[r²SCAN] Sc3Cu4 (I4/mmm), -1.6% biaxial strain in the (001) plane: out-of-plane strain ε_⊥ for the (001) orientation = 1.851 %
[r²SCAN+rVV10] Pb4Sb6S13 (P1), at 0.5 GPa: electron effective mass = 0.35 mₑ